Calculated properties

crystal  case  theory  remark  ⁷³Ge Fermi contact hyperfine interaction [MHz]  ⁷³Ge anisotropic hf coupling A_aniso (A∥ = A_iso + 2A_aniso) [MHz]
rutile GeO2  germanium-site vacancy (V(Ge)), charge -3, spin 1/2, about C1 symmetry, nucleus: Ge with 6 O at 1.76 to 1.98 Å, 4.33 Å from the atom with the most spin  DD-PBE0 on HSE06 geometries  the isotropic part lacks core polarization  1.19  0.01
Ge  divacancy (V2) (V(Ge)–V(Ge)), at the measured lattice, charge -1, spin 1/2, about Cs symmetry, nucleus: Ge with 4 Ge at 2.45 to 2.50 Å, 4.48 Å from the atom with the most spin, mean of 2 alike  DD-PBE0 on HSE06 geometries  this charge is never the stable one; may be spin-contaminated; the isotropic part lacks core polarization  -4.45  -0.69
zinc-blende SiGe  silicon-site vacancy (V(Si)), an ordered alloy, charge -3, spin 1/2, about C2v symmetry, nucleus: Ge with 4 Si at 2.41 to 2.43 Å, 4.18 Å from the atom with the most spin, mean of 2 alike  PBEsol on HSE06 geometries  rough, as it's sensitive to the k-mesh; the isotropic part lacks core polarization  -4.22  -1.34